Calculated properties

CrSn$_2$ (space group Fddd, orthorhombic) by r2SCAN meta-GGA => B$_0$ 56 GPa
Hf3TaB4 (space group Pm) by r2SCAN meta-GGA => B$_0$ 223 GPa
Ca$_3$Ir$_2$Cu$_2$Si$_4$ (space group Immm, orthorhombic) by r2SCAN meta-GGA => B$_0$ 107 GPa
SrPtAsO$_6$ (space group P312, trigonal) by r2SCAN meta-GGA => B$_0$ 116 GPa
Ca2LaMoO6 (space group P21/c) by r²SCAN+U => B$_0$ 134 GPa
Sc4PtAl3 (space group P4/mmm) by r2SCAN meta-GGA => B$_0$ 94 GPa
Cu$_2$ZrSe$_2$S (space group C2/m, monoclinic) by r2SCAN meta-GGA => B$_0$ 55 GPa
IrTe2 (space group P-3m1) by r²SCAN+rVV10 => B$_0$ 64 GPa [experiment: bulk modulus = 126 GPa]
LaGa$_2$Si$_2$ (space group P$\bar{3}$m1, trigonal) by r2SCAN meta-GGA => B$_0$ 73 GPa
Ca5InAl5 (space group P-6m2) by r2SCAN meta-GGA => B$_0$ 44 GPa
Y$_6$CSe$_5$ (space group C2/m, monoclinic) by r2SCAN meta-GGA => B$_0$ 82 GPa
AuSnF$_6$ (space group P$\bar{1}$, triclinic) by r²SCAN+rVV10 => B$_0$ 36 GPa
C$_{22}$H$_{42}$ (space group P$\bar{1}$, triclinic) by r²SCAN+rVV10 => B$_0$ 11 GPa
Sc6Ge2AsS3 (space group C2/m) by r2SCAN meta-GGA => B$_0$ 89 GPa
Y$_3$HfRh$_4$ (space group P4/mmm, tetragonal) by r2SCAN meta-GGA => B$_0$ 131 GPa
Ba4ZrAs4 (space group P42/nmc) by r²SCAN+rVV10 => B$_0$ 40 GPa
Hf$_4$TaC$_5$ (space group I4/m, tetragonal) by r2SCAN meta-GGA => B$_0$ 265 GPa
Ca$_3$HfPd$_4$ (space group P4/mmm, tetragonal) by r2SCAN meta-GGA => B$_0$ 75 GPa
Y$_8$PtCu$_2$ (space group C2/m, monoclinic) by r2SCAN meta-GGA => B$_0$ 55 GPa
LaMnSe$_3$ (space group P2$_1$/c, monoclinic) by r²SCAN+rVV10 => B$_0$ 47 GPa
Y$_3$RuPt$_2$ (space group P4/mmm, tetragonal) by r2SCAN meta-GGA => B$_0$ 121 GPa
NaCl-type gadolinium monotelluride by r²SCAN+rVV10 => B$_0$ 65 GPa
Sc$_2$Mg$_2$C (space group R$\bar{3}$m, rhombohedral) by r2SCAN meta-GGA => B$_0$ 60 GPa
CaNi$_2$TeO$_6$ (space group R3, rhombohedral) by r²SCAN+U => B$_0$ 154 GPa